First-principles data

| crystal | case | method | remark | log10(k_f/s⁻¹) at 200 °C | log10(k_f/s⁻¹) at 300 °C | log10(k_f/s⁻¹) at 400 °C |
|---|---|---|---|---|---|---|
| reaction Ir(EtCp)(chd)* → Ir(cyclo[C(CHCH3)CHCHCHCH])(chd)* + H* on Ir(211) precovered with 5.5 H per nm² | 1.82 nm² cell, chd: 1,3-cyclohexadiene | harmonic transition-state theory on r²SCAN+rVV10//rev-vdW-DF2 | the same calculation in rev-vdW-DF2 missed its lab check on clean surfaces' barriers; an adsorbate's ring lies on the surface, and has nearly left its metal; may be too fast, as any rise to the separated fragments isn't counted | 6.5 | 7.5 | 8.3 |